Formula & System & Functional & Remark & log10 of the rate constant of the forward reaction in s⁻¹ at 200 °C & log10 of the rate constant of the forward reaction in s⁻¹ at 300 °C & log10 of the rate constant of the forward reaction in s⁻¹ at 400 °C & log₁₀(k_−1/s⁻¹), reverse step, per site with θ = 1 for each reacting adsorbate, T = 300 °C \\
\hline
reaction Ru(hfac)(CO)2* → Ru(hfac)(CO)* + CO* on Ru(0001) & hfac: hexafluoroacetylacetonate & harmonic transition-state theory on RPBE//rev-vdW-DF2 & - & 9.8 & 10.4 & 10.9 & 7.1 \\
decomposition of surface-bound HCOOH to surface-bound HCOO and H on Mo(110) with 8.9 coadsorbed Cl atoms per nm² & surface cell area 1.12 nm² & harmonic transition-state theory on optB88-vdW//rev-vdW-DF2 & the same calculation in rev-vdW-DF2 missed its lab check on clean surfaces' barriers; the layer rearranges into a higher form than its reference, and a lower one may exist & 6.0 & 6.8 & 7.4 & 6.8 \\